Simulation summary

Task: estimate the r2SCAN+rVV10 shifted to the HSE06 gap result for FrAt2 (C2/m, monoclinic).
Answer: refractive index for 589 nm light polarised at an angle of 45° to the a-axis 1.35, refractive index n_b at 589 nm 1.85 and RI at 589 nm (43° from the c axis) 1.85

Q: What does r2SCAN+rVV10 shifted to the HSE06 gap give for BaLaSb2Te6 (P21/c)?
A: The refractive index for 589 nm light polarised at an angle of 35° to the a-axis is 3.81, the RI at 589 nm (32° from the c axis) is 4.28 and the refractive index n_b at 589 nm is 4.93.

Q: What does r2SCAN shifted to the HSE06 gap give for Rb3Hg2Cl2F5 (I4/mmm, tetragonal)?
A: The ordinary index n_o at 589 nm (E ⊥ c) is 1.66 and the refractive index at 589 nm for light polarized along c is 1.74.

Q: What does r2SCAN shifted to the HSE06 gap give for CaEu4F10 (Immm)?
A: The a-axis refractive index at 589 nm is 1.66, the refractive index n_b at 589 nm is 1.65 and the refractive index at 589 nm for light polarized along c is 1.66.

Q: What does r2SCAN+rVV10 shifted to the HSE06 gap give for TlHCl2 (I4/mcm, tetragonal)?
A: The ordinary index n_o at 589 nm (E ⊥ c) is 2.04 and the refractive index at 589 nm for light polarized along c is 1.97.

Q: What does r2SCAN+rVV10 shifted to the HSE06 gap give for BaCaMgP2 (Cmc21, orthorhombic)?
A: The a-axis refractive index at 589 nm is 3.19, the refractive index n_b at 589 nm is 3.24 and the refractive index at 589 nm for light polarized along c is 3.12.

Task: estimate the r2SCAN+rVV10 shifted to the HSE06 gap result for HgNp2Br8 (C2/m, monoclinic).
Answer: RI at 589 nm (43° from the c axis) 2.01, refractive index n_b at 589 nm 2.23 and refractive index for 589 nm light polarised at an angle of 13° to the a-axis 2.44

Task: estimate the r2SCAN shifted to the HSE06 gap result for KLiZn2O3 (P42/mnm).
Answer: ordinary index n_o at 589 nm (E ⊥ c) 1.83 and refractive index at 589 nm for light polarized along c 1.84